DFT results

formula  space group  functional  remark  net spin moment [μB/atom]
MgZn4O5  P21  r2SCAN  -  0.00
Zr3Al3C5  P63/mmc  r2SCAN  -  0.00
rhombohedral Ba4Nb4O24Pb3Ti4  R-3m  r2SCAN  the magnetic order is undecided  0.00
tetragonal GdH2O2Y  I-42d  r2SCAN  -  0.00
trigonal Ge2Te3  P-31m  r2SCAN+rVV10  -  0.00
hexagonal SSi2  P63/mmc  HSE06+D3  -  0.00
rhombohedral molybdenum tetraboride  R-3m  r2SCAN+rVV10  -  0.00
rhombohedral B9C2N9  R3m  HSE06  -  0.00
monoclinic Bi3Nb2O11SrTeY  P21  r2SCANh  -  0.00
monoclinic Be3O5Ti  P21  r2SCAN  -  0.00
trigonal Al3InSb4  P3m1  r2SCAN+rVV10  -  0.00
monoclinic C3Ca7F8N6  P21/m  r2SCANh  -  0.00
Cs2Cd5SnSe8  C2/c  r2SCAN+rVV10  -  0.00
rhombohedral BaP6Pt4Si6  R-3  r2SCAN+rVV10  -  0.00
tetragonal Al2Nb7Sc3  P4/mmm  r2SCAN  -  0.00
hexagonal La3NiP3Rh2  P63/mmc  r2SCAN  -  0.00
monoclinic Bi3I6Te2Tl  C2  optB86b-vdW  -  0.00
rhombohedral BeCo3Si4  R3m  r2SCAN  -  0.00
tetragonal NaO12Pb2V3Zn2  I41/acd  r2SCAN+U  -  0.00
Zn2Be3Si5N10  Pna21  HSE06  -  0.00
triclinic Ag3CuSi2Te6  P1  r2SCAN+rVV10  -  0.00
triclinic copper(II) oxide  P-1  r2SCAN+U  -  0.00
VF2  P42/mnm  r2SCAN  -  0.00
trigonal Fe2OsTe6  P-31m  r2SCAN  -  0.00